{"compound": "RhHg2", "space_group": "P4/mmm", "method": "linear response in PBEsol", "electron-phonon coupling strength": 0.14}
{"compound": "Ba5Tl2In3Pb", "space_group": "P-6m2", "method": "linear response in PBEsol", "electron-phonon coupling strength": 0.49}
{"compound": "Pd2AgH2", "space_group": "P-3m1", "method": "linear response in PBEsol", "electron-phonon coupling strength": 0.42}
{"compound": "Ti3Si", "space_group": "Pm-3n", "method": "linear response in PBEsol", "electron-phonon coupling strength": 1.20}